First-principles data

Crystal  Case  Method  Remark  N 1s binding energy shift relative to N bonded to 3 H in gas-phase NH3, with the work function of the adsorbate-free surface added [eV]
0.25 ML O(hcp)/Ru(0001)-(2×2)  N atom (bonded to O, and to Ru of the surface) of intact adsorbed NO, adsorbate coverage of 0.99 per nm²  RPBE ΔSCF on r²SCAN+rVV10 geometries  not checked against measurements  -0.31